First-principles data

DFT (LDA) run on CoNi3 (100) surface (#44), film thickness 6.1 Å (remark: doubtful: it includes the strain energy of another functional's geometry) finished: surface formation energy = 3.46 J m⁻²
DFT-HSE06 run on AgCu2MnSe4 (#121), substitutional Pb on the Ag site (PbAg), substituted fraction x = 1/4 finished: total spin magnetic moment of the cell = 10.5 μ_B, maximum site-projected spin moment = 3.926 μ_B
DFT-PBEsol run on plutonium ditelluride (PuTe2) (#129), (101) surface, film thickness 7.8 Å finished: density of states within about 0.2 eV of the Fermi energy = 2.767 states/eV per atom, spin polarisation in the vicinity of the Fermi level = 99.35 %, maximum site-projected spin moment = 5.062 μ_B
DFT-PBEsol run on HfCo4Ge6 (I-42m) finished: cell volume per atom = 14.5 Å³/atom
DFT-r2SCAN run on Ti12Al4C7P (#164), pair in the middle configuration finished: density of states within about 0.4 eV of the Fermi energy = 0.344 states/eV per atom
DFT-PBEsol run on CoPtCuAl5 (#99) finished: density of states within about 0.2 eV of the Fermi energy = 0.437 states/eV per atom, spin polarisation in the vicinity of the Fermi level = 8.97 %, GH = 47.00 GPa, Hill-averaged Young's modulus = 125.6 GPa, single-crystal elastic constant C11 = 186.3 GPa, single-crystal elastic constant C12 = 76.52 GPa
MACE-MPA-0 (machine-learned potential) run on ScCuZnAl (#216), substitutional Ti on the Sc site (TiSc), substituted fraction x = 1/8 finished: substitutional energy = 0.68 eV
DFT-r2SCAN run on copper(II) tetracyanoborate (CuB2C8N8), 2D sheet finished: ΔHf = 0.31 eV atom⁻¹